Calculated properties

DFT-PBEsol predicts that the band of the O-H stretch of weakly hydrogen-bonded OH bonded to two Hf (one mode per cell) at the reacting site after the step O-H* + SiH3(NSi2H6) → O-SiH3* + disilazane on hydroxylated (-111) surface of monoclinic HfO2 with 2.3 terminal OH/nm² and 2.3 bridging OH/nm² (1.3 nm² surface cell) (remark: not checked against measurements; the product may have lower forms) has an infrared intensity (per cell, field normal to the surface) of 14 km/mol. DFT-PBEsol gives the band of the bend of CH bonded to two C and Hf (the 4th highest in wavenumber of 4 such; 4 modes per cell) at the reacting site after the step O-H* + Hf(MeCp)2Me(OMe) → O-Hf(MeCp)2Me* + MeOH on SiO2(101) (α-cristobalite, 4.9 single silanols/nm²) (1.6 nm² surface cell) (remark: not checked against measurements; the product may have lower forms) an infrared intensity (per cell, field normal to the surface) of 31 km/mol. DFT-PBEsol gives the band of the wag of CH2 bonded to two C (one mode per cell) at the reacting site after the step N-H* + Si(nPr)(OMe)3 → N-Si(nPr)(OMe)2* + MeOH on (0001) surface of β-Si3N4 bearing 6.0 NH2 and 6.0 NH per square nanometer (1.5 nm² surface cell) (remark: not checked against measurements; the product may have lower forms; rough, from few k-points) an infrared intensity (per cell, summed over both in-plane directions) of 12 km/mol. DFT-PBEsol predicts that the band of the bend of SiH bonded to three Si (4 modes per cell) beside the reacting site before the step Si2H6(g) → SiH3* + SiH3* (at two bonded surface atoms (bare Ge and bare Ge)) on otherwise hydrogen-covered silicon (110) face (1.3 nm² surface cell) (remark: not checked against measurements; rough, from few k-points) has an infrared intensity (per cell, summed over both in-plane directions) of 1100 km/mol. rev-vdW-DF2 gives the band of the skeletal bend at CH bonded to two C and Ru (mixed with the Ru-C stretch of CH bonded to two C and Ru; the lower in wavenumber of 2 such; one mode per cell) at the reacting site after the step C5H5* → C5H4* + H* (earlier: Cp is adsorbed alone) on Ru(0001) with no preadsorbed species (1.0 nm² surface cell) (remark: not checked against measurements; the product may have lower forms) an infrared intensity (per cell, field normal to the surface) of 0.0 km/mol. DFT-PBEsol predicts that the band of the bend of CH bonded to two C and Ru (the 4th highest in wavenumber of 5 such; 2 modes per cell) at the reacting site after the step O-H* + Ru(EtCp)2 → O-Ru(EtCp)* + EtCpH on hydroxylated α-Al2O3(0001) (15.3 bridging OH/nm²) (1.4 nm² surface cell) (remark: not checked against measurements; the product may have lower forms; rough, from few k-points) has an infrared intensity (per cell, summed over both in-plane directions) of 14 km/mol. r2SCAN+rVV10 predicts that the band of the Ga-O stretch of OH bonded to Ga and Hf (mixed with the Hf-O stretch of OH bonded to Ga and Hf; one mode per cell) at the reacting site after the step O-HfCl3* + H2O → O-HfCl2(OH)* + HCl (earlier: HfCl4 binds at O-H and loses Cl as HCl) on a-InGaZnO4 surface at a coverage of 6.9 OH/nm² (1.2 nm² surface cell) (remark: not checked against measurements; one small patch, and a learned potential made the glass; other bonds also changed, which the equation doesn't show; the product may have lower forms; less sure, as it couples to atoms that were held) has an infrared intensity (per cell, field normal to the surface) of 3.2 km/mol. r2SCAN+rVV10 predicts that the band of the Si-O stretch of OH bonded to Si (mixed with the bend of OH bonded to Si; motion of the slab's own bonds; the lower in wavenumber of 2 such; 3 modes per cell) at the reacting site before the step O-H* + HfCl4 → O-HfCl3* + HCl on Si0.5Ge0.5(100), dimers OH-terminated on Si and H-terminated on Ge, alternating sides along the row (1.2 nm² surface cell) (remark: not checked against measurements; one random arrangement of the alloy) has an infrared intensity (per cell, field normal to the surface) of 240 km/mol. rev-vdW-DF2 predicts that the band of the bend of OH bonded to Hf and two La (the 3rd highest in wavenumber of 4 such; one mode per cell) at the reacting site after the step O-HfCl3* + H2O → O-HfCl2(OH)* + HCl (earlier: HfCl4 binds at O-H and loses Cl as HCl) on hydroxylated hexagonal La2O3(0001), with 10.0 OH per nm² (1.2 nm² cell) (remark: not checked against measurements; one of several forms of this termination; the product may have lower forms; less sure, as it couples to atoms that were held) has an infrared intensity (per cell, field normal to the surface) of 12 km/mol. rev-vdW-DF2 predicts that the band of the skeletal bend at N bonded to two C and two W (mixed with the rock of CH3 bonded to N; symmetric W-N stretch of N bonded to two C and two W; the higher in wavenumber of 2 such; one mode per cell) at the reacting site after the step SiMe3(NMe2) → SiMe3* + NMe2* on half a monolayer of O in threefold-hollow sites on W(110), 2×1 (1.1 nm² surface cell) (remark: not checked against measurements; the product may have lower forms) has an infrared intensity (per cell, field normal to the surface) of 0.2 km/mol. r2SCAN+rVV10 predicts that the band of the Ge-Si stretch of Si bonded to three C and Ge (mixed with the skeletal bend at Si bonded to three C and Ge; one mode per cell) at the reacting site after the step Ge-H* + SiMe3(NMe2) → Ge-SiMe3* + HNMe2 on hydrogen-terminated germanium (111) with one hydrogen atom on every surface atom (1.2 nm² surface cell) (remark: not checked against measurements; the product may have lower forms) has an infrared intensity (per cell, field normal to the surface) of 3.6 km/mol. DFT-PBEsol gives the band of the Ga-N stretch of N bonded to two C and Ga (mixed with the skeletal bend at N bonded to two C and Ga; the higher in wavenumber of 2 such; one mode per cell) at the reacting site after the step SiMe3(NMe2) → SiMe3* + NMe2* on bare GaAs(110) (1.4 nm² cell) (remark: not checked against measurements; the product may have lower forms; rough, from few k-points) an infrared intensity (per cell, summed over both in-plane directions) of 10 km/mol. r2SCAN+rVV10 gives the band of the rock of CH3 bonded to Si (mixed with the antisymmetric Si-C stretch of CH3 bonded to Si; the 2nd highest in wavenumber of 3 such; 2 modes per cell) at the reacting site after the step SiMe3* → SiMe2* + Me* (earlier: SiMe3(NMe2) dissociates at its bond to NMe2) on Ir(111) with no preadsorbed species (1.0 nm² surface cell) (remark: not checked against measurements; the product may have lower forms) an infrared intensity (per cell, field normal to the surface) of 0.1 km/mol. r2SCAN+rVV10 gives the band of the bend of OH bonded to Si (the 2nd highest in wavenumber of 4 such; one mode per cell) at the reacting site after the step O-H* + Hf(NMe2)4 → O-Hf(NMe2)3* + HNMe2 on 4H-SiC(0001) slab with one OH adsorbed on every first-layer Si atom (1.0 nm² surface cell) (remark: not checked against measurements; an idealized termination; the product may have lower forms) an infrared intensity (per cell, field normal to the surface) of 41 km/mol. r2SCAN+rVV10 gives the band of the Si-Si stretch of SiH2 bonded to two Si (mixed with the Si-Si stretch of SiH3 bonded to Si; motion of the slab's own bonds; one mode per cell) at the reacting site after the step Si2H6(g) → Si2H5* + H* (at the two atoms of one dimer (bare Si and bare Si)) on clean Si0.25Ge0.75(001) (2 × 1) (2.5 nm² surface cell) (remark: not checked against measurements; the product may have lower forms) an infrared intensity (per cell, field normal to the surface) of 0.3 km/mol.